First-principles data

## Cu1 K1 Pa1 Se4 [P2_1/m, no. 11]
r²SCAN+rVV10 results
PDOS(EF) of copper 3d orbitals per eV per atom of Cu: 0.070
PDOS(EF) of protactinium 6d orbitals per eV per atom of Pa: 0.030
PDOS(EF) of protactinium 5f orbitals per eV per atom of Pa: 0.38
PDOS(EF) of selenium 4p orbitals per eV per atom of Se: 0.088